Calculated properties

| Compound | Space group | System | observed | Functional | Remark | Result |
|---|---|---|---|---|---|---|
| a-Si$_{3}$N$_{4}$ with an areal density of 4.3 per nm² for NH$_{2}$ and 4.3 per nm² for NH | - | reaction N-H* + Ru(tmm)(CO)3 → N-Ru(CO)3(tmm·H)* (Ru(tmm)(CO)3 = tricarbonyl(trimethylenemethane)ruthenium) at a full inhibitor layer of butylamine (bound by BuNH2 → C4H11N*; 1.7 per nm²), 1.16 nm² cell, gas at 10 Pa | - | transition-state theory on HSE06-D3(BJ)//r2SCAN+rVV10 | not checked against measurements; a higher saddle may lie on the way; an unconfirmed saddle; its edge-sharing tetrahedra may be unusually reactive; one patch of a glass that a learned potential made; other bonds change too; the slab has a lower form; with estimated vibrations | log10 of the reverse rate constant in s⁻¹ (250 °C) -1.7 |
| zinc blende indium phosphide | - | substitutional Rh impurity at the In site (Rh$_\text{In}$), in the growth that favours it most, with chemical potentials relative to the elements of -1.11 eV for Rh and -0.14 eV for In | - | r2SCAN+rVV10 with HSE06 band edges | not checked against measurements | formation energy with Fermi level in mid gap 2.83 eV |
| the aqueous equilibrium [CoCl2(H2O)4] ⇌ [CoCl2(OH)(H2O)2]⁻ + H2O + H⁺ | - | - | - | r2SCAN-D4/SMD//B3LYP-D4 with no outer waters and a literature proton hydration energy | the same calculation in ωB97M-V/SMD missed its lab check; the method's mean absolute error on like measurements is 4.0 log units | pKa at 25 °C 9.1 |
| vacancy-compensated Er-doped Pca2₁ ZrO$_{2}$, Er on 6.25% of cation sites and vacancies on 1.56% of O sites | - | (001) film at +2% biaxial strain, one quasi-random Zr30Er2O63 cell | - | r2SCAN+rVV10 | not checked against measurements | lattice constant a 5.385 Å; lattice constant b 5.177 Å; lattice constant c 5.050 Å |
| TiN(001)/monoclinic ZrO$_{2}$(010)/TiN(001) capacitor with excess oxygen (5.5 atoms/nm²) | - | model's 2 O atoms bonded to two Ti and two Zr in the monoclinic ZrO2(010) in a stack | - | PBEsol on r2SCAN geometries | atoms' shifts narrowly missed their lab check; one small model of the interface; the shift's zero is unsure by a few tenths of an eV | mean initial-state O 1s binding-energy shift (relative to the mean line 3 to 5.5 Å from the metal in the monoclinic ZrO2(010)) 0.14 eV; lowest initial-state O 1s binding-energy shift (relative to the mean line 3 to 5.5 Å from the metal in the monoclinic ZrO2(010)) 0.03 eV; highest initial-state O 1s binding-energy shift (relative to the mean line 3 to 5.5 Å from the metal in the monoclinic ZrO2(010)) 0.24 eV |
| amorphous In-Zn mixed oxide with a molar In-to-Zn ratio of 1:1 | - | Zn atom (bonded to 4 O; to 5 O without the defect; 3.23 Å from the defect) at an O vacancy holding one H (charge +1; as H on metal; the missing O was bonded to 3 In and 1 Zn; nearest metals In at 2.0 Å, In at 2.3 Å, In at 2.5 Å, Zn at 2.6 Å and Zn at 2.6 Å) | - | DFT (r2SCAN) | not checked against measurements; a learned potential made the glass; without the cell's charged background, about 0.2 eV higher per unit of positive charge; with the core hole its sign may differ | initial-state Zn 1s binding-energy shift (relative to its element's mean in the defect-free film) 0.20 eV; initial-state Zn 1s binding-energy shift (relative to the same atom without the defect) 0.11 eV |
| a-Al$_{2}$O$_{3}$ with a surface OH coverage of 7.2 per nm² | - | reaction O-H* + MoOCl4 → O-MoOCl3* + HCl at a full inhibitor layer of bis(dimethylamino)dimethylsilane (bound by SiMe2(NMe2)2 + H* → SiC4H12N* + C2H7N; 1.8 per nm²), less one molecule per cell,, 1.11 nm² cell | - | r2SCAN+rVV10 | one patch of a glass that a learned potential made; the slab has a lower form | reacting H-Cl distance at the transition state 1.55 Å; reacting Mo-O distance at the transition state 1.93 Å; reacting O-H distance at the transition state 1.21 Å; reacting Mo-Cl distance at the transition state 2.93 Å |
| interstitial H in non-crystalline In-Ga oxide of metal ratio In:Ga = 1:1 | - | mean over samples | - | HISS + transition-state theory with r2SCAN prefactors | a learned potential made the glass; the activation energy is too high, to judge by measurements | log10 of the defect's diffusivity in cm²/s (charge +1, at 100 °C) -21.9; log10 of the defect's diffusivity in cm²/s (charge +1, at 200 °C) -17.4; log10 of the defect's diffusivity in cm²/s (charge +1, at 300 °C) -14.5; log10 of the defect's diffusivity in cm²/s (charge +1, at 400 °C) -12.5 |
| wurtzite GaN | P63mc | Nb on Ga's site | - | G0W0@r2SCAN + r2SCAN relaxation energies | less sure for a partly filled d or f shell; the host's gap may be too narrow; not converged with the cell's size; not checked against measurements | transition level above valence band (+2/+1) 2.54 eV |
| one Hf atom on free-standing monolayer GaS with one S vacancy in the upper face | - | - | - | r2SCAN+rVV10 | not checked against measurements; a trap on the path costs more to leave; from below, a trap on the path costs more to leave; assumes that the spin changes freely; leaving the opening costs more | barrier to pass through the sheet from where it lands (from above) 2.17 eV; barrier to pass through the sheet from where it lands (from below) 0.09 eV |
| SiBr$_{4}$* dissociation to SiBr$_{3}$* + Br* at the (111) surface of molybdenum | - | - | - | optB88-vdW//rev-vdW-DF2 | the same calculation in rev-vdW-DF2 missed its lab check; it probably has a faster way to split; no saddle, as the path falls straight to the products; a reactant or product has no intact minimum; further bonds break past the saddle | energy of the proposed path's top relative to the gas-phase reactant -3.94 eV |
| zinc blende cadmium sulfide | - | substitutional P impurity at the Cd site (P$_\text{Cd}$) | - | r2SCAN with HSE06 band edges | a further charge may be stable | highest stable charge 3 e; lowest stable charge 1 e |
| Hf(NMe2)4 adsorbed on bare monoclinic WO3(001) | - | coverage 0.92 per nm², intact | - | r2SCAN+rVV10 | the gap nearly closes, so it's sensitive to the cell and method | nonlocal dispersion term of the adsorption energy -1.25 eV |
| monoclinic (P21/c) Hf0.5Zr0.5O2 with Pb on 6.25% of the cation sites and compensating vacancies on 3.12% of the O sites | - | stress-free, one quasi-random Hf15Zr15Pb2O62 cell | - | hybrid DFT (HSE06) | not checked against measurements | shortest edge of the pseudocubic cell 5.124 Å; middle edge of the pseudocubic cell 5.226 Å; longest edge of the pseudocubic cell 5.319 Å |
| amorphous Ga-Zn mixed oxide with a molar Ga-to-Zn ratio of 1:5 | - | 60 Zn atoms, defect-free, quenched sample 2 | - | DFT (r2SCAN) | not checked against measurements; a learned potential made the glass | standard deviation over atoms of the initial-state Zn 1s shift 0.38 eV; lowest initial-state Zn 1s binding-energy shift (relative to their mean) -0.84 eV; highest initial-state Zn 1s binding-energy shift (relative to their mean) 1.25 eV |
| gas-phase dissociative ionization e⁻ + EtOH → CH3CHOH⁺ + H + 2 e⁻ | - | parent molecule: ethanol | - | B2GP-PLYP-D3(BJ)//ωB97X-D3(BJ) | this method's mean absolute error is over its lab check's limit | thermochemical threshold energy at 0 K 10.60 eV |
| wurtzite AlN | P63mc | Mn on Al's site, neutral, 4 unpaired electrons | - | r2SCAN + T-matrix | not checked against measurements; leaves out scattering by the defect's spin or reorientation | resonant phonon-scattering frequency 5.1 THz |
| gaseous VCl3(NHMe) | - | - | - | ωB97M-V//PBE0-D3(BJ) | - | ground-state spin multiplicity 2 |
| gas-phase DEA reaction MoO$_{2}$I + e⁻ → MoO$_{2}$⁻ + I | - | - | - | r2SCAN-D4//ωB97X-D3(BJ) | not checked against measurements | thermochemical threshold energy at 0 K 1.30 eV |
| one Hf atom on a free-standing InSe monolayer missing one Se atom from its upper face | - | where it lands from below | - | r2SCAN+rVV10 | this method missed its lab check; the atom pulls one of the sheet's from its place | height above the sheet's mid-plane -3.13 Å |
| Sn on B's site beside a vacancy of N in free-standing monolayer h-BN | - | - | - | rev-vdW-DF2 | depends on the cell's size; a lower bound, as the guest's own compounds aren't counted; not checked against measurements | formation energy when neutral (B-rich, with Sn from α-Sn) 5.68 eV; formation energy when neutral (N-rich, with Sn from α-Sn) 5.68 eV |
| clean surface of amorphous HfO$_{2}$ | - | etch step CH2F2(g) → CH2F (on 1 Hf and 1 O) + F (on 1 Hf) (CH2F2 breaking its C-F bond), 1.19 nm² cell | - | r2SCAN+rVV10 | one patch of a glass that a learned potential made | Bader charge of the reacting O atom at the transition state -1.35 e; Bader charge of the reacting Hf atom at the transition state 2.74 e; Bader charge of the reacting C atom at the transition state 0.93 e; Bader charge of the reacting F atom at the transition state -0.68 e |
| freestanding (111)-oriented ZrO$_{2}$ thin film 5 cation layers thick, cut from the ferroelectric orthorhombic Pca2_1 phase | - | polar axis c, with 3 H2O taken up on each face per 46 Å² cell | - | r2SCAN+rVV10 | not checked against measurements; sensitive to the arrangement of H; the k-mesh can miss a band edge | electron affinity (from the bulk band edge, polarization's positive face) 1.35 eV; electron affinity (from the bulk band edge, polarization's negative face) 3.08 eV |
| substitutional Ru at the Al site of the Σ5 (210)[001] symmetric tilt grain boundary in CsCl-type RuAl | - | one antisite atom per 1.19 nm² | - | RPBE | not checked against measurements | segregation energy from a substitutional site in bulk RuAl (negative if bound) (most stable site) -0.65 eV |
| reaction Ru(PhEt)(chd)* → Ru(cyclo[CH2CHCHCHCHCH])(PhEt)* + H* on Ru(0001) precovered with 5.0 O per nm² | - | 1.59 nm² cell, PhEt: ethylbenzene, chd: 1,3-cyclohexadiene | - | RPBE//rev-vdW-DF2 | any barrier to entering the layer is left out | energy of the transition state relative to the gas-phase reactant 1.63 eV |
| Ir(cyclo[CCHCHCHCH])(C$_{2}$H$_{4}$)$_{2}$ surface species on (111)-oriented iridium | - | - | - | optB88-vdW//rev-vdW-DF2 | the same calculation in rev-vdW-DF2 missed its lab check | formation energy (against Ir(s), CH4(g) and H2(g)) 7.58 eV |
| gas-phase dissociation HfCp2(OMe)2⁺ → HfCp2(OMe) + OCH3⁺ (rearranged) | - | - | - | ωB97M-V//ωB97X-D3(BJ) | not checked against measurements | dissociation energy at 0 K 3.86 eV |
| gas-phase silyl-transfer TS leading from the reactants TaF$_{5}$ and Si$_{2}$H$_{6}$ to the products Ta(SiH$_{3}$)F$_{4}$ and SiH$_{3}$F | - | singlet path | - | ωB97X-D3(BJ) | - | Si-F distance (forming bond) 1.72 Å; Si-F Mayer bond order (forming bond) 0.72 |
| the gas-phase ion-pair formation e⁻ + SiCl2(SMe) → SiCl(SMe)⁺ + Cl⁻ + e⁻ | - | - | - | r2SCAN-D4//ωB97X-D3(BJ) | not checked against measurements | thermochemical threshold energy at 0 K 8.02 eV |
| Y$_{5}$Ge$_{3}$ | P6$_{3}$/mcm, #193 | - | a = 8.47, c = 6.35 Å (hexagonal) | DFT (r2SCAN) | - | lattice constant a 8.497 Å; lattice constant c 6.443 Å |
| splitting of the silicon–oxygen bond in Si(OH)F$_{2}$-OH by the joint action of HF and the H$_{3}$O⁺ cation in water | - | 3 further explicit waters, etchant at 1 mol/L, its parts already together, associative path | - | ωB97M-V/SMD//B3LYP-D4 | this method missed its lab check | Gibbs energy of the reactant complex relative to the separated reactants (25 °C) 30.7 kJ/mol; Gibbs energy of the first transition state relative to the separated reactants (Si-F forms, 25 °C) 45.8 kJ/mol; Gibbs energy of the first intermediate relative to the separated reactants (adduct, 25 °C) 17.3 kJ/mol; Gibbs energy of the second transition state relative to the separated reactants (H transfer, 25 °C) 19.0 kJ/mol; Gibbs energy of the second intermediate relative to the separated reactants (adduct, 25 °C) 6.9 kJ/mol; Gibbs energy of the third transition state relative to the separated reactants (Si-O breaks, 25 °C) 22.2 kJ/mol |
| breakdown of adsorbed Al(CH$_{3}$CH(CH$_{2}$)CH$_{3}$)2Cl into surface-bound Al(CH$_{3}$CH(CH$_{2}$)CH$_{3}$)Cl and CH$_{3}$CH(CH$_{2}$)CH$_{3}$ fragments on the aluminum-terminated (110) face of Al$_{3}$Ta | - | - | - | harmonic transition-state theory on optB88-vdW//rev-vdW-DF2 | the same calculation in rev-vdW-DF2 missed its lab check on barriers; a pose with a barely broken bond is lower | log10 of the forward rate constant in s⁻¹ (200 °C) 10.9; log10 of the forward rate constant in s⁻¹ (300 °C) 11.2; log10 of the forward rate constant in s⁻¹ (400 °C) 11.4 |